First-principles data

O3/GaAs(100)(2×2) with As–S dimer termination, molecular adsorption, coverage 0.78 nm⁻²
functional: ωB97M-V//r2SCAN+rVV10
remark: not checked against measurements; at best metastable, as a reacted form is lower in r2SCAN+rVV10
binding energy to the surface (negative if bound): -1.76 eV

HNMe2 adsorbed on Ge(111), with one H on each top Ge atom, molecular adsorption, coverage 0.80 nm⁻²
functional: ωB97M-V//r2SCAN+rVV10
remark: not checked against measurements
binding energy to the surface (negative if bound): -0.33 eV

O3 on the bare copper (110) surface, molecular adsorption, coverage 0.93 nm⁻²
functional: r2SCAN+rVV10
remark: this method missed its lab check; at best metastable, as a reacted form is lower in r2SCAN+rVV10
binding energy to the surface (negative if bound): -3.79 eV

CH3/θ-CuAl2(001) (Al termination, I precoverage 6.8 nm⁻²), periodic surface cell of 1.46 square nanometres
functional: rev-vdW-DF2
remark: this method missed its lab check on clean surfaces; the surface itself rearranges
ΔE_ads (negative for stable adsorption): -1.43 eV
weakening of adsorption relative to the clean surface (positive if weaker): 0.84 eV